Computed values

## Hg1 Se4 Te1 Zn4 (space group Imm2)
HSE results
lowest optical phonon at the zone centre (negative if imaginary): 29.94 cm⁻¹

## YRuIr (space group Imma), -3% biaxial strain in the (001) plane
GGA-PBEsol results
lowest optical phonon at the zone centre (negative if imaginary): 72.62 cm⁻¹

## SnBr2 (space group C2/m), -0.75% uniaxial strain along [100]
rVV10 results
lowest optical phonon at the zone centre (negative if imaginary): 24.24 cm⁻¹

## Al2 La1 Si2 (space group P3̄m1), ε_biax = +3% in the (0001) plane, all other strains zero
r²SCAN results
lowest optical phonon at the zone centre (negative if imaginary): 126.0 cm⁻¹

## Cd3 S4 Se1 Zn2 (space group R3m), -1.5% [112̄0] uniaxial strain
HSE results
lowest optical phonon at the zone centre (negative if imaginary): 28.67 cm⁻¹

## thortveitite-type Sc₂Ge₂O₇ (space group C2/m), +1.5% equibiaxial strain in (100)
HSE results
lowest optical phonon at the zone centre (negative if imaginary): 29.63 cm⁻¹

## CaSiSeO6 (space group P312)
HSE results
lowest optical phonon at the zone centre (negative if imaginary): 190.4 cm⁻¹

## C1 Mg1 N2 (space group Pnma)
GGA-PBEsol results
lowest optical phonon at the zone centre (negative if imaginary): 108.1 cm⁻¹
mean lattice thermal conductivity at 300 K: 12.80 W/(m K)
mean lattice thermal conductivity at 300 K with a single isotope of each element: 13.14 W/(m K)